Calculated properties

compound	method	remark	result
splitting of RuH2(PF3)3* into co-products RuH2(PF3)2* and PF3* on the (0001) face of ruthenium	harmonic transition-state theory on r²SCAN+rVV10//rev-vdW-DF2	the same calculation in rev-vdW-DF2 missed its lab check on barriers; an earlier saddle may be higher	log10 of the forward rate constant in s⁻¹ (200 °C) 10.9; log10 of the forward rate constant in s⁻¹ (300 °C) 11.2; log10 of the forward rate constant in s⁻¹ (400 °C) 11.4
decomposition of surface-bound MoOI to surface-bound MoI and oxygen adatom on Mo(321)	harmonic transition-state theory on optB88-vdW//rev-vdW-DF2	the same calculation in rev-vdW-DF2 missed its lab check on barriers	log10 of the forward rate constant in s⁻¹ (200 °C) 6.0; log10 of the forward rate constant in s⁻¹ (300 °C) 7.2; log10 of the forward rate constant in s⁻¹ (400 °C) 8.1; log10 of the backward rate constant in s⁻¹ (300 °C, per site at unit coverages) 7.8